hydroxylated bixbyite In2O3(111), with 3.4 bridging OH per nm², surface In atom (bonded to 4 O, and to 2 F of the adsorbate; 1.7 Å below the adsorbate-free surface's top heavy atom) beside reacted MoF6 (split into F5MoO (with O from the slab, on In) and F (on In)), coverage 0.56 per nm² by PBEsol ΔSCF on r2SCAN+rVV10 geometries (remark: its lab check passed, but had no case like this; its calibration, in a metal, may not carry over; other products may be lower) -> In 3d5/2 BE (vs. E$_{vac}$ of the adsorbate-free surface, one-point calibration to experiment) 448.82 eV